First-principles data

Q: What does r2SCAN (VASP, relaxed) give for wide sample 1 of the Si/amorphous Ti0.50Si0.50 interface with In in place of Si at site 5 of layer 1 (surrounded by 3 Ti and 3 Si)?
A: The energy of segregation from the bulk is -1.19 eV, the change in electron barrier height (ΔΦB,n) is 0.0695 eV and the volume change on adding the dopant is 11.5 Å3.

Q: What does r2SCAN (VASP, relaxed, spin orbit: False) give for Sb for Ge in plane 4 (site 3, with 3 Ge and 1 Si as neighbours) at a contact of amorphous Ti0.50(Si,Ge)0.50 on Si0.5Ge0.5, sample 3?
A: The energy of segregation from the bulk is -0.598 eV, the change in electron barrier height (ΔΦB,n) is -0.635 eV and the volume change on adding the dopant is 11.7 Å3.

Task: estimate the r2SCAN (VASP, relaxed) result for sample 4 of silicon contacted by amorphous Ni0.50Si0.50 with the Si atom at site 2 of plane 1 (adjacent to 2 Ni and 3 Si) replaced by Sb.
Answer: energy of segregation from the bulk -0.647 eV, change in electron barrier height (ΔΦB,n) -0.244 eV and volume change on adding the dopant 8.74 Å3

Task: estimate the HSE06 with spin–orbit coupling result for the B_Ge substitutional defect with 1 Ti, 2 Ge and 1 Si nearest neighbors at site 3 in plane 1 of Si0.5Ge0.5/a-Ti0.33(Si,Ge)0.67 interface sample 2.
Answer: energy of segregation from the bulk 0.327 eV and change in electron barrier height (ΔΦB,n) -0.196 eV

Q: What does PET-MAD (a learned potential, unrelaxed) give for sample 1 of germanium contacted by amorphous Ti0.50Ge0.50 with the Ge atom at site 3 of plane 1 (adjacent to 2 Ti and 3 Ge) replaced by Se?
A: The energy of segregation from the bulk is -1.56 eV.

Task: estimate the PET-MAD (a learned potential, unrelaxed) result for Ga for Si in the film (site 10, with 4 Ti and 4 Si as neighbours) at a contact of amorphous Ti0.50Si0.50 on Si, sample 6.
Answer: energy of segregation from the bulk -0.254 eV

Task: estimate the r2SCAN (VASP, relaxed) result for P for Si in plane 3 (site 4, with 4 Si as neighbours) at a contact of amorphous Ti0.50Si0.50 on Si, sample 14.
Answer: energy of segregation from the bulk -0.751 eV, change in electron barrier height (ΔΦB,n) -0.0891 eV and volume change on adding the dopant 1.59 Å3

Q: What does PET-MAD (a learned potential, unrelaxed) give for P substituting for Si in plane 2 (site 4, 4 Si neighbors) at the a-Pt0.50Si0.50/Si interface, sample 2?
A: The energy of segregation from the bulk is -0.394 eV.

Q: What does r2SCAN (VASP, relaxed) give for sample 6 of silicon contacted by amorphous Ti0.50Si0.50 with the Si atom at site 4 of plane 2 (adjacent to 2 Ti and 4 Si) replaced by S?
A: The energy of segregation from the bulk is -0.934 eV, the change in electron barrier height (ΔΦB,n) is -0.247 eV and the volume change on adding the dopant is 8.76 Å3.

Task: estimate the r2SCAN (VASP, relaxed) result for Ga for Si in the film (site 8, with 6 Ti and 2 Si as neighbours) at a contact of amorphous Ti0.50(Si,Ge)0.50 on Si0.5Ge0.5, sample 4.
Answer: energy of segregation from the bulk -0.246 eV, change in electron barrier height (ΔΦB,n) 0.0115 eV and volume change on adding the dopant 1.11 Å3

Task: estimate the r2SCAN (VASP, relaxed) result for Sb for Si in plane 1 (site 4, with 1 Pt and 3 Si as neighbours) at a contact of amorphous Pt0.50Si0.50 on Si, sample 1.
Answer: energy of segregation from the bulk -0.975 eV, change in electron barrier height (ΔΦB,n) -0.287 eV and volume change on adding the dopant 9.60 Å3

Task: estimate the PET-MAD (a learned potential, unrelaxed) result for sample 17 of silicon contacted by amorphous Ti0.50Si0.50 with the Si atom at site 1 of plane 1 (adjacent to 2 Ti and 5 Si) replaced by C.
Answer: energy of segregation from the bulk 0.341 eV

Task: estimate the HSE06 with spin–orbit coupling result for phosphorus incorporated on the silicon site surrounded by 1 Ti, 2 Ge and 2 Si (plane 2, site 3) in sample 2 of Si0.5Ge0.5 contacted with amorphous Ti0.62(Si,Ge)0.38.
Answer: energy of segregation from the bulk -0.755 eV and change in electron barrier height (ΔΦB,n) -0.199 eV

Q: What does r2SCAN (VASP, relaxed) give for Sn for Si in plane 3 (site 1, with 4 Si as neighbours) at a contact of amorphous Ti0.50Si0.50 on Si, wide sample 7?
A: The energy of segregation from the bulk is 0.128 eV, the change in electron barrier height (ΔΦB,n) is -0.0518 eV and the volume change on adding the dopant is 5.41 Å3.

Task: estimate the PET-MAD (a learned potential, unrelaxed) result for Se substituting for Ge in the amorphous layer at the Ti0.50(Si,Ge)0.50/Si0.5Ge0.5 interface (site 3, coordinated by 4 Ti, 2 Ge and 1 Si, sample 4).
Answer: energy of segregation from the bulk -1.78 eV

Task: estimate the PET-MAD (a learned potential, unrelaxed) result for Sn substituting for Si in plane 4 (site 1, 4 Si neighbors) at the a-Zr0.50Si0.50/Si interface, sample 2.
Answer: energy of segregation from the bulk 0.149 eV

Task: estimate the r2SCAN (VASP, unrelaxed) result for substitutional As on Si site 1 (6 Ti and 2 Si neighbors) in the film of the amorphous Ti0.50Si0.50/Si contact (sample 11).
Answer: energy of segregation from the bulk -0.455 eV and change in electron barrier height (ΔΦB,n) -0.0201 eV

Task: estimate the r2SCAN (VASP, relaxed) result for As for Si in the film (site 1, with 1 Ti, 1 Ge and 3 Si as neighbours) at a contact of amorphous Ti0.50(Si,Ge)0.50 on Si0.5Ge0.5, sample 12.
Answer: energy of segregation from the bulk -0.834 eV, change in electron barrier height (ΔΦB,n) -0.214 eV and volume change on adding the dopant 1.42 Å3

Q: What does PET-MAD (a learned potential, unrelaxed) give for S_Si at the a-Ti0.50(Si,Ge)0.50/Si0.5Ge0.5 contact (sample 11, plane 1, site 1, neighbours: 2 Ge, 2 Si)?
A: The energy of segregation from the bulk is -0.716 eV.

Task: estimate the r2SCAN (VASP, relaxed) result for substitutional In on Si site 1 (2 Ge and 2 Si neighbours) in plane 3 of the a-Ti0.50(Si,Ge)0.50/Si0.5Ge0.5 contact (wide sample 1).
Answer: energy of segregation from the bulk -0.179 eV, change in electron barrier height (ΔΦB,n) 0.203 eV and volume change on adding the dopant 7.21 Å3

Task: estimate the HSE06 with spin–orbit coupling result for B substituting for Si in plane 5 (site 1, 4 Si neighbors) at the a-Ti0.50Si0.50/Si interface, sample 23.
Answer: energy of segregation from the bulk -0.551 eV and change in electron barrier height (ΔΦB,n) 1.02 eV

Q: What does PET-MAD (a learned potential, unrelaxed) give for S for Ge in plane 1 (site 3, with 2 Ti and 3 Ge as neighbours) at a contact of amorphous Ti0.50Ge0.50 on Ge, sample 1?
A: The energy of segregation from the bulk is -1.50 eV.

Q: What does r2SCAN (VASP, relaxed) give for C_Si at the a-Ti0.33(Si,Ge)0.67/Si0.5Ge0.5 contact (sample 4, plane 4, site 1, neighbours: 1 Ge, 3 Si)?
A: The energy of segregation from the bulk is 0.108 eV, the change in electron barrier height (ΔΦB,n) is 0.0334 eV and the volume change on adding the dopant is -14.0 Å3.

Task: estimate the r2SCAN (VASP, relaxed, force limit: 0.01) result for sample 23 of silicon contacted by amorphous Ti0.50Si0.50 with the Si atom at site 4 of plane 2 (adjacent to 2 Ti and 3 Si) replaced by Sb.
Answer: energy of segregation from the bulk -1.45 eV, change in electron barrier height (ΔΦB,n) -0.224 eV and volume change on adding the dopant 8.19 Å3

Task: estimate the r2SCAN (VASP, relaxed, spin orbit: False) result for In for Ge in plane 2 (site 1, with 4 Ge as neighbours) at a contact of amorphous Ni0.50Ge0.50 on Ge, sample 1.
Answer: energy of segregation from the bulk 0.194 eV, change in electron barrier height (ΔΦB,n) 0.0972 eV and volume change on adding the dopant -0.851 Å3

Task: estimate the PET-MAD (a learned potential, unrelaxed) result for Ga substituting for Si in plane 3 (site 1, 4 Si neighbors) at the a-Zr0.50Si0.50/Si interface, sample 3.
Answer: energy of segregation from the bulk -0.00108 eV

Q: What does HSE06 (our DFT code, unrelaxed) give for phosphorus incorporated on the silicon site surrounded by 1 Ni, 2 Ge and 2 Si (plane 2, site 4) in sample 4 of Si0.5Ge0.5 contacted with amorphous Ni0.50(Si,Ge)0.50?
A: The energy of segregation from the bulk is -0.946 eV and the change in electron barrier height (ΔΦB,n) is -0.325 eV.

Q: What does PET-MAD (a learned potential, unrelaxed) give for Se substituting for Si in plane 1 (site 1, 4 Si neighbors) at the a-Ni0.50Si0.50/Si interface, sample 3?
A: The energy of segregation from the bulk is -1.01 eV.

Q: What does PET-MAD (a learned potential, unrelaxed) give for an amorphous Ti0.50Si0.50 contact on Si (wide sample 5) with Se in place of the Si atom at site 6 in the film (adjacent to 4 Ti and 2 Si)?
A: The energy of segregation from the bulk is -1.46 eV.

Q: What does PET-MAD (a learned potential, unrelaxed) give for substitutional Al on Si site 1 (2 Ti and 4 Si neighbors) in the film of the amorphous Ti0.50Si0.50/Si contact (sample 6)?
A: The energy of segregation from the bulk is -0.579 eV.

Task: estimate the r2SCAN (VASP, unrelaxed) result for As substituting for Ge in plane 3 (site 1, 4 Ge neighbors) at the a-Ti0.50Ge0.50/Ge interface, sample 2.
Answer: energy of segregation from the bulk -0.412 eV and change in electron barrier height (ΔΦB,n) -0.516 eV